Computed values

AlBP2 (Cm) by PET-OMAD-S (machine-learned potential) => mixing energy relative to BP and AlP in the P63mc structure 150.7 meV per atom